First-principles data

Calculations on Pt₃Mg₂Y₃ (P6₃/mcm, No. 193) with DFT (r2SCAN) yield an elastic constant (C11) of 128 GPa, an elastic constant (C12) of 64.5 GPa, an elastic constant (C13) of 52.2 GPa, an elastic constant (C33) of 129 GPa and an elastic constant (C44) of 20.0 GPa.
With DFT (r2SCAN), we obtain for MgZr2In3 (Cmmm) an elastic constant (C11) of 148 GPa, an elastic constant (C12) of 53.0 GPa, an elastic constant (C13) of 73.4 GPa, an elastic constant (C22) of 159 GPa, an elastic constant (C23) of 46.1 GPa and an elastic constant (C33) of 130 GPa.